Computed values

Formula; Symmetry; Theory; Remark; Mixing energy relative to Cs4Au3Ag and Cs4Cu3Ag in the Pmm2 structure [meV per atom]
Cs4CuAu2Ag; Pmm2; r2SCAN+SOC; doubtful: it includes the strain energy of another functional's geometry; -16.69
Cs4Cu2AuAg; Pmm2; r²SCAN; doubtful: the cell and its end members may not have kept one structure; -9.592